Computed values

gas-phase dissociative ionization e⁻ + GeH2(iPr) → GeH2⁺ (as loosely held pieces) + iPr + 2 e⁻
functional: PBE0-D3(BJ)//ωB97X-D3(BJ)
remark: not checked against measurements
0 K thermochemical threshold energy: 10.69 eV

amorphous HfO2 with 6.7 OH per nm², reaction Ru(tmm)(CO)3 → Ru(tmm)(CO)2* + CO (Ru(tmm)(CO)3 = tricarbonyl(trimethylenemethane)ruthenium) at a full inhibitor layer of aniline (bound by aniline + OH* → C6H6N* + H2O; 4.2 per nm²), 1.19 nm² cell, gas at 10 Pa
functional: transition-state theory on optB88-vdW//r2SCAN+rVV10
remark: not checked against measurements; a surface atom is drawn up, over an unknown barrier; from a constrained structure, not a true saddle; one patch of a glass that a learned potential made; with estimated vibrations
Arrhenius activation energy for reaction from the adsorbed state (250 °C): 3.31 eV
log10 of the first-order rate constant for reaction of the adsorbed species, in s⁻¹, at 250 °C: -18.7
log10 γ (γ = reaction probability per collision) at 250 °C: -31.3

an adlayer of NO on Ni/Si-terminated NiSi(111), 1.16 nm² cell
functional: rev-vdW-DF2
remark: not checked against measurements; the surface itself rearranges; lies above a mixture of thinner and denser layers in rev-vdW-DF2
average chemisorption or physisorption energy per adsorbate at 6.0 per nm², negative if bound: -2.34 eV

4H-SiC(0001), with one H on each top Si atom, surface Si atom (bonded to 3 C, and to C of the adsorbate; level with the adsorbate-free surface's top heavy atom) beside reacted CF2 (turned into CHF2 (with H from the slab, on Si)), coverage 1.02 per nm²
functional: r2SCAN ΔSCF on r2SCAN+rVV10 geometries
remark: other products may be lower
Si 2p3/2 core-level binding energy (CLBE, from the surface's pre-adsorption vacuum level, aligned to one measured peak): 105.67 eV
Si 2p3/2 relative binding energy (substrate line set to zero): 0.04 eV
initial-state term of ΔEB(Si 2p3/2) relative to the substrate line: -0.14 eV
Si 2p3/2 final-state shift vs. the substrate line: 0.18 eV

reaction Ti(CH3NCH2)(N(CH3)2)3* → Ti(N(CH3)2)3* + CH3NCH2* on Al-terminated Al3Ti(110)
functional: harmonic transition-state theory on optB88-vdW//rev-vdW-DF2
remark: the same calculation in rev-vdW-DF2 missed its lab check on barriers; the barrier may be too low, as DFT didn't follow the whole path
base-10 logarithm of the forward reaction rate constant in s⁻¹ at 200 °C: 5.6
base-10 logarithm of the forward reaction rate constant in s⁻¹ at 300 °C: 6.8
base-10 logarithm of the forward reaction rate constant in s⁻¹ at 400 °C: 7.6
log10 of the reverse rate constant in s⁻¹ at 300 °C, per site at unit coverages: 1.3

wurtzite ZnO (P63mc), In on Zn's site next to a vacancy of Zn, charge -1, atom: In with 4 O at 1.99 to 2.20 Å, part of the defect
functional: HSE06 ΔSCF on r2SCAN geometries
remark: such values missed their lab check, which had only other elements
In 3d BE shift referenced to the indium-on-zinc defect with charge +1: -1.10 eV

CrCl + Cl channel of gas-phase CrCl2 dissociation
functional: CCSD(T)//ωB97X-D3(BJ)
remark: not checked against measurements
0 K bond dissociation energy: 3.93 eV

otherwise hydrogen-covered silicon (001)-(2×1) surface, reaction Ge2H6(g) → Ge2H5* + H* (dissociative adsorption) at neighbouring atoms of two dimers in one row (bare Si and bare Si), 2.36 nm² simulation cell
functional: r2SCAN+rVV10
formed Ge-Si bond length in the final state (FS): 2.38 Å
formed H-Si bond length in the final state (FS): 1.49 Å

Y3Ni6Al2 (Im-3m, no. 229), crystal structure from r2SCAN
functional: HSE06
G/A (ballistic) across (001): 0.273 ×10¹⁵ S/m²
G/A (ballistic) across (110): 0.277 ×10¹⁵ S/m²
G/A (ballistic) across (111): 0.277 ×10¹⁵ S/m²

tetragonal rutile SnO2, substitutional Er on the Sn site
functional: DD-RSH-CAM
remark: a lower state may be missing; this method missed its lab check on levels
E_ZPL (electron capture, initial charge 0): 2.39 eV
relaxation energy for electron capture in charge state 0: 1.33 eV
⟨ħω⟩ (e⁻ capture, initial q = 0): 47 meV
lower bound on the Huang–Rhys factor S for electron capture in charge state 0: 28.5
configuration-coordinate crossing-point barrier for electron capture by the 0 charge state: 0.21 eV
peak emission energy Eem for electron capture at charge 0 (if radiative): 1.06 eV

B at the Rh(111)/TiN(111) coincidence interface with Ti-terminated TiN, lowest-energy interstitial position, area per solute 1.00 nm², commensurate at 16:13 surface cells, twist angle of 13.9°, in-plane strains of -0.4% and -0.4% in TiN
functional: r2SCAN
remark: not checked against measurements; an idealized interface, with no sites tried inside the TiN
segregation energy from interstitial solution in bulk rhodium (negative when the solute is bound): -0.28 eV

isolated neutral B–Ne atom pair, screened-to-unscreened ratio of the internuclear potential, for the lowest state found
functional: scalar-relativistic r2SCAN
remark: not checked against measurements
screening function χ at an internuclear separation of 1.2 Å: 0.00751
screening function χ at an internuclear separation of 1.3 Å: 0.00584
screening function χ at an internuclear separation of 1.4 Å: 0.00467
screening function χ at an internuclear separation of 1.5 Å: 0.00377
screening function χ at an internuclear separation of 1.6 Å: 0.00305
screening function χ at an internuclear separation of 1.8 Å: 0.00192

gas-phase abstraction from MoOCl3 by atomic hydrogen to form MoOCl2 and HCl
functional: CCSD(T)//ωB97X-D3(BJ)
remark: the same calculation in ωB97M-V missed its lab check on transition metals' reaction enthalpies
ΔrH(298 K): -113.2 kJ/mol

non-crystalline In–Ga–Zn oxide with [In]:[Ga]:[Zn] = 3:1:2, O atom (bonded to 3 In and 1 Zn; 3.64 Å from the defect) at an O vacancy (charge +2; the missing O was bonded to 2 In and 1 Zn; nearest metals Zn at 2.0 Å, In at 2.3 Å, In at 2.6 Å, Ga at 3.2 Å and Zn at 3.3 Å)
functional: r2SCAN
remark: not checked against measurements; a learned potential made the glass; without the cell's charged background, about 0.2 eV higher per unit of positive charge; with the core hole its sign may differ
initial-state chemical shift of the O 1s binding energy from its mean in the defect-free film: 0.28 eV
initial-state O 1s core-level binding energy shift relative to the same atom in the defect-free structure: 0.04 eV

neutral complex [Fe(C6H4O2)(OH)(H2O)3] in water, distorted octahedral, sextet, ligand bound by 2 phenolic O; ligand, in any protonation state: catecholate
functional: B3LYP-D4/C-PCM with no outer waters
shortest bond length from Fe to the ligand's phenolic O: 1.970 Å
longest bond length from Fe to the ligand's phenolic O: 1.978 Å
bond distance between iron and the hydroxyl oxygen: 1.914 Å
shortest Fe–O(aqua) bond length: 2.184 Å
maximum Fe–O(water) bond length: 2.260 Å

an isolated pair of neutral Ni and Ag atoms, lowest electronic state found, relative to the separate atoms
functional: scalar-relativistic Hartree-Fock
remark: not checked against measurements
pair interaction energy at an interatomic distance of 2.2 Å: 0.786 eV

the gas-phase dissociative electron attachment e⁻ + SO2Cl2 → SOCl2⁻ + O
functional: PBE0-D3(BJ)//ωB97X-D3(BJ)
remark: not checked against measurements
0 K thermochemical threshold energy: 1.49 eV

gas-phase ion-pair formation e⁻ + In(OiPr)3 → In(OiPr)2⁻ + OiPr⁺ (rearranged) + e⁻
functional: r2SCAN-D4//ωB97X-D3(BJ)
remark: not checked against measurements
0 K thermochemical threshold energy: 6.06 eV

gas-phase dissociation MoCl3(NCMe)2⁺ → MoCl2(NCMe)2 + Cl⁺, NCMe: acetonitrile
functional: ωB97M-V//ωB97X-D3(BJ)
remark: not checked against measurements
D(0 K): 10.28 eV

Sc-doped wurtzite GaN with Sc on 25% of cation sites, (0001) film, 0% epitaxial strain, one Ga36Sc12N48 SQS supercell, single-domain state
functional: LDA
remark: not checked against measurements
elastic stiffness C11: 303 GPa
elastic stiffness C12: 147 GPa
elastic stiffness C13: 125 GPa
elastic stiffness C33: 269 GPa
elastic stiffness C44: 79 GPa

elementary step SiH4* → SiH3* + H* on Br-covered Mo(110) with 3.6 preadsorbed Br atoms per nm², periodic surface cell of 1.12 square nanometres
functional: harmonic transition-state theory on RPBE//rev-vdW-DF2
remark: an adsorbed state may be short-lived; it may split as it lands
base-10 logarithm of the forward reaction rate constant in s⁻¹ at 200 °C: 12.3
base-10 logarithm of the forward reaction rate constant in s⁻¹ at 300 °C: 12.4
base-10 logarithm of the forward reaction rate constant in s⁻¹ at 400 °C: 12.4

Si-site-doped SiGe (F-43m) with 3.7×10²⁰ B atoms per cm³ (1.56% of that sublattice), ordered alloy, neutral dopants in a periodic supercell, undoped r2SCAN lattice parameters, without SOC
functional: r2SCAN
remark: the same calculation in HSE06 missed its lab check
Drude effective mass for an equal density of holes in the rigid bands of the undoped host: 0.298 m₀
bare plasma frequency ωp of the pristine host under rigid-band p-type doping to the same carrier density: 1.30 eV

gaseous AlMe(iBu), name: isobutyl(methyl)aluminium
functional: r2SCAN-D4//ωB97X-D3(BJ)
remark: not checked against measurements
vertical ionization energy: 6.80 eV
vertical electron affinity EA_v: 0.45 eV
adiabatic electron affinity (AEA): 0.82 eV
anion VDE: 1.06 eV

non-crystalline In–Ga–Zn oxide with [In]:[Ga]:[Zn] = 4:1:1, O atom (bonded to 4 In; to 3 In without the defect; 2.64 Å from the defect) at interstitial H (charge -1; as H on metal; nearest metals In at 1.9 Å, Zn at 2.0 Å, In at 2.0 Å, Ga at 3.2 Å and In at 3.5 Å)
functional: r2SCAN
remark: such values missed their lab check; a learned potential made the glass; usually not the lowest form at this charge
¹⁷O C_Q: 1.27 MHz
electric field gradient asymmetry parameter: 0.68